DFT results

tetragonal In2PdNi (P4/mmm) (in the unit cell of Mg2PdNi) was studied in vdW-DF2 (remark: doubtful: it relaxed to a cell whose proportions differ from the given one's by over 8%), where its electronic density of states near the Fermi level (within about 0.2 eV) equals 0.399 states/eV per atom, its avg. Fermi velocity vF equals 8.165 10⁵ m/s and its largest local spin magnetic moment μ_spin equals 0.000 Bohr magnetons. Within r²SCAN, hexagonal Mg3Pt2AuGa3 (P-62m) (remark: doubtful) is found to have an electronic density of states near the Fermi level (within about 0.2 eV) of 0.340 states/eV per atom. Within LDA (VWN), A15 Nb3Rh is found to have an electronic density of states near the Fermi level (within about 0.2 eV) of 0.804 states/eV per atom. Within r²SCAN, Hf6PtAl2 (P-62m) (at 4 GPa) is found to have an electronic density of states near the Fermi level (within about 0.2 eV) of 0.720 states/eV per atom. Within HISS, cubic Mn2OsSi (F-43m) (remark: not the ground state) is found to have an electronic density of states near the Fermi level (within about 0.2 eV) of 0.149 states/eV per atom, a spin polarisation of the electronic states near the Fermi level of 93.24 %, a modulus of rigidity (Hill average) of 71.01 GPa, a Young's modulus (Voigt–Reuss–Hill average) of 189.4 GPa, an elastic modulus C11 of 231.7 GPa and an elastic modulus C12 of 168.8 GPa. tetragonal SrAuCuGe2 (I-4m2) (biaxial ε∥ = +0.75%, (001) plane) was studied in HSE06, where its electronic density of states near the Fermi level (within about 0.2 eV) equals 0.275 states/eV per atom, its elastic strain energy equals 0.828 meV atom⁻¹ and its average in-plane normal stress (+ tensile, − compressive) equals 0.894 GPa. hexagonal TiNiGa (P-62m) (biaxial ε∥ = -0.5%, (10-10) plane) was studied in r²SCAN, where its electronic density of states near the Fermi level (within about 0.2 eV) equals 0.602 states/eV per atom, its elastic strain energy equals 0.518 meV atom⁻¹ and its average in-plane normal stress (+ tensile, − compressive) equals -1.390 GPa. cubic NbVRe2 (Fm-3m) was studied in rev-vdW-DF2, where its electronic density of states near the Fermi level (within about 0.2 eV) equals 0.405 states/eV per atom and its avg. Fermi velocity vF equals 3.892 10⁵ m/s. Within BEEF-vdW, cubic TiOsTl2 (F-43m) is found to have an electronic density of states near the Fermi level (within about 0.2 eV) of 0.872 states/eV per atom and an avg. Fermi velocity vF of 2.835 10⁵ m/s. D022 VPt3 was studied in PBEsol, where its electronic density of states near the Fermi level (within about 0.2 eV) equals 0.934 states/eV per atom, its avg. Fermi velocity vF equals 3.069 10⁵ m/s, its spin polarisation of the electronic states near the Fermi level equals 26.02 % and its largest local spin magnetic moment μ_spin equals 0.504 Bohr magnetons. As measured, VPt3 (phase not stated) has an ordered moment of 1 μB (for V, 1.7 K, atomically ordered). cubic Ba2TiNbO6 (Fm-3m) (6 GPa) was studied in PBEsol, where its electronic density of states near the Fermi level (within about 0.2 eV) equals 0.198 states/eV per atom. Al4AuCu (I422) was studied in LDA (remark: doubtful), where its electronic density of states near the Fermi level (within about 0.2 eV) equals 0.361 states/eV per atom. Within vdW-DF-cx, YRuSi (P4/nmm) is found to have an electronic density of states near the Fermi level (within about 0.2 eV) of 0.672 states/eV per atom. hexagonal SbCu (P6_3/mmc) was studied in TM, where its electronic density of states near the Fermi level (within about 0.2 eV) equals 0.427 states/eV per atom and its avg. Fermi velocity vF equals 7.778 10⁵ m/s. cubic AuInGe (F-43m) was studied in LDA, where its electronic density of states near the Fermi level (within about 0.2 eV) equals 0.354 states/eV per atom and its avg. Fermi velocity vF equals 9.254 10⁵ m/s. Within LAK, WPt5 (R32) is found to have an electronic density of states near the Fermi level (within about 0.2 eV) of 0.812 states/eV per atom. tetragonal Hf2WAg (P4/mmm) was studied in WC, where its electronic density of states near the Fermi level (within about 0.2 eV) equals 0.803 states/eV per atom and its avg. Fermi velocity vF equals 4.135 10⁵ m/s. Within r2SCAN+SOC, orthorhombic Sr3Ga2SnPb (Imm2) (in the unit cell of Sr3Ga2SnGe) is found to have an electronic density of states near the Fermi level (within about 0.2 eV) of 0.262 states/eV per atom. Within MS-B86bl, tetragonal Sc3TiRh2 (P4mm) is found to have an electronic density of states near the Fermi level (within about 0.2 eV) of 1.266 states/eV per atom. Heusler ScPd2In (in the unit cell of TiPd2In) was studied in LAK, where its electronic density of states near the Fermi level (within about 0.2 eV) equals 0.471 states/eV per atom and its avg. Fermi velocity vF equals 6.819 10⁵ m/s. Within r²SCAN, orthorhombic Ca2Mn4PbGe3 (Amm2) (in the unit cell of Ba2Mn4PbGe3) (remark: doubtful: it relaxed to a cell whose proportions differ from the given one's by over 8%) is found to have an electronic density of states near the Fermi level (within about 0.2 eV) of 0.359 states/eV per atom, a spin polarisation of the electronic states near the Fermi level of 4.39 % and a largest local spin magnetic moment μ_spin of 4.183 Bohr magnetons. trigonal Ti2ZrS5Se (P3m1) was studied in r2SCAN+rVV10, where its electronic density of states near the Fermi level (within about 0.2 eV) equals 0.095 states/eV per atom. Within HSE06, orthorhombic YZn3Ni2 (Cmmm) is found to have an electronic density of states near the Fermi level (within about 0.2 eV) of 0.453 states/eV per atom, a modulus of rigidity (Hill average) of 45.44 GPa, a Young's modulus (Voigt–Reuss–Hill average) of 119.2 GPa, a νH of 0.311, a speed of sound (longitudinal, polycrystalline) of 4.798 km s⁻¹ and a polycrystalline shear wave velocity of 2.513 km s⁻¹. Within HSE06, orthorhombic TaIr5 (Cmmm) (biaxial ε∥ = +0.75%, (001) plane) is found to have an electronic density of states near the Fermi level (within about 0.2 eV) of 0.390 states/eV per atom, an elastic strain energy of 3.277 meV atom⁻¹ and an average in-plane normal stress (+ tensile, − compressive) of 4.710 GPa. Within PBEsol, tetragonal Pt3Cu (I4/mmm) is found to have an electronic density of states near the Fermi level (within about 0.2 eV) of 1.238 states/eV per atom, an avg. Fermi velocity vF of 2.613 10⁵ m/s, a Drude plasma energy ħω_p averaged over directions of 4.941 eV, an ab-plane unscreened plasma frequency of 5.197 eV, a c-axis Drude plasma frequency of 4.383 eV and a direction-averaged resistivity scaling figure of merit (ρ0λ) of 7.516 10⁻¹⁶ Ω m². cubic Pt6AuAs (Fm-3m) was studied in SCAN+rVV10, where its electronic density of states near the Fermi level (within about 0.2 eV) equals 0.873 states/eV per atom. Ge4C (R3m) was studied in rev-vdW-DF2, where its electronic density of states near the Fermi level (within about 0.2 eV) equals 0.135 states/eV per atom. Within optB86b-vdW, orthorhombic NbV3C4 (Pmm2) is found to have an electronic density of states near the Fermi level (within about 0.2 eV) of 0.708 states/eV per atom. rhombohedral TiZrPbSe6 (R3) was studied in r2SCAN+SOC, where its electronic density of states near the Fermi level (within about 0.2 eV) equals 0.602 states/eV per atom. rhombohedral Ca2Pd3Ga (R-3m) was studied in revTPSS, where its electronic density of states near the Fermi level (within about 0.2 eV) equals 0.406 states/eV per atom. rhombohedral In2Te (R-3m) was studied in vdW-DF-cx, where its electronic density of states near the Fermi level (within about 0.2 eV) equals 0.355 states/eV per atom. Within SCAN, orthorhombic Y2PtP (Amm2) (in the unit cell of Ca2PtP) is found to have an electronic density of states near the Fermi level (within about 0.2 eV) of 0.437 states/eV per atom and an avg. Fermi velocity vF of 3.762 10⁵ m/s.